{"compound": "Al2GaInO6", "space_group": "No. 146", "system": "neutral gallium antisite on the aluminum site (Ga_Al) (site 2 of 2), supercell size: 40 atoms", "method": "HSE06@PBE", "computed widest gap near the Fermi level [eV]": 4.744, "computed gap between filled and empty levels [eV]": 4.744}
{"compound": "In6Se5S", "space_group": "Cm", "method": "r²SCAN+rVV10", "computed smallest direct gap [eV]": 0.860}
{"compound": "AlGaMo6", "space_group": "No. 200", "system": "neutral aluminum antisite on the gallium site (Al_Ga), supercell size: 32 atoms", "method": "DFT-PBEsol", "mean outward shift of the defect site's first shell of neighbours [Å]": 0.000, "largest shift of a host atom [Å]": 0.003}
{"compound": "wurtzite aluminum nitride", "space_group": "No. 186", "system": "(10-10) surface plane, 10.9 Å thick film", "experiment": "bulk AlN (wurtzite, P63mc): band gap = 6.2 eV (300 K, direct)", "method": "HSE06@PBE", "computed smallest direct gap [eV]": 3.949}
{"compound": "B1 sodium hydride", "system": "(001) surface plane, 21.5 Å thick film", "method": "rSCAN", "computed band gap [eV]": 3.68}
{"compound": "CoFeLi2O4", "space_group": "No. 12", "system": "(010) surface plane, 4.2 Å thick film", "method": "DFT-PBEsol", "net moment [μB per atom]": 0.71}
{"compound": "GaP", "space_group": "R-3m", "system": "As substituting for P, under +0.75% of biaxial strain in the (0001) plane, 1 in 14", "experiment": "undoped GaP (sphalerite, F-43m): band gap = 2.24 eV (298 K)", "method": "PW91", "computed widest gap near the Fermi level [eV]": 0.589, "computed gap between filled and empty levels [eV]": 0.589}
{"compound": "Pb5S4Te", "space_group": "No. 166", "system": "(11-20) surface plane, 4.3 Å thick film", "method": "HSE03", "electron affinity [eV]": 3.06}
{"compound": "WTa", "system": "(010) film, roughly 9 Å in thickness, corresponding to a {110} face of the cubic parent", "method": "DFT-PBE", "work function [eV]": 4.77}
{"compound": "orthorhombic iron tetraboride", "system": "(010) surface plane, 7.9 Å thick film", "method": "DFT-PBE", "remark": "doubtful", "work function [eV]": 5.76}
{"compound": "cubic lithium sulfide", "method": "DFT (r2SCAN)", "computed widest gap near the Fermi level [eV]": 3.874, "computed gap between filled and empty levels [eV]": 3.874}
{"compound": "Sr6Si4Sb7Se", "space_group": "No. 2", "system": "pair in the middle configuration", "method": "rev-vdW-DF2", "remark": "doubtful: it includes the strain energy of another functional's geometry", "interaction energy of the pair (negative for attraction) [eV]": 0.004}